First-principles data

* In3MnY7Pr in No. 186: PBE energy of formation -0.3 eV/atom
* RuZrBa2O6 in No. 123: PBE energy of formation -2.5 eV/atom
* W7Re in P-4m2: PBE energy of formation 0.1 eV/atom
* ScGe2TaO6 in No. 25: LDA (remark: doubtful: it includes the strain energy of another functional's geometry) energy of formation -2.6 eV/atom
* calcium titanate in No. 99: r2SCAN+rVV10 (remark: doubtful: it relaxed to a cell whose proportions differ from the given one's by over 8%) energy of formation -3.5 eV/atom; vs expt.: CaTiO3 (α): formation enthalpy -1658.5 kJ/mol (298 K)
* ordered In0.5Ga0.5Se0.75Te0.25 in No. 156: r2SCAN (remark: doubtful: it includes the strain energy of another functional's geometry) energy of formation -0.6 eV/atom
* jervisite (ScNaSi2O6): MACE-MPA-0 (machine-learned potential) energy of formation -3.1 eV/atom
* Lu2InGaO6 in P-6m2: LDA (remark: doubtful: it includes the strain energy of another functional's geometry) energy of formation -3.1 eV/atom
* ordered TiSi0.5Ge0.5 in No. 51: PW91 energy of formation -0.4 eV/atom
* NaNS2 in No. 44: WC (remark: doubtful: it includes the strain energy of another functional's geometry) energy of formation 0.0 eV/atom
* Ti3NbSi3Ge in No. 6: PET-OMat-S (machine-learned potential) energy of formation -0.5 eV/atom
* LiBiI4 in C2/m: PBE+D3(BJ) energy of formation -1.0 eV/atom